| Crystal | Space group | Functional | Remark | Result |
|---|---|---|---|---|
| NbYSe4 | C2/c, monoclinic | DFT-r2SCAN | - | cell parameter a 8.160 Å; b lattice parameter 14.16 Å; cell parameter along the c axis 6.442 Å; density ρ 5.525 g/cc; nearest-neighbor distance averaged over all atoms 2.578 Å; conventional unit cell angle β 126.5 deg |
| AlWTa | Fmm2, orthorhombic | HISS | - | atomic volume 16.3 Å³ per atom |
| L21 AlCo2Mn | - | PET-OMat-S (machine-learned potential) | without LO-TO splitting | highest optical phonon frequency at Γ 347 cm-1 |
| AlGa2InSb4 | C2/m, monoclinic | r²SCAN+SOC | - | DOS near E_F (about ±0.2 eV) 0.469 states/eV per atom |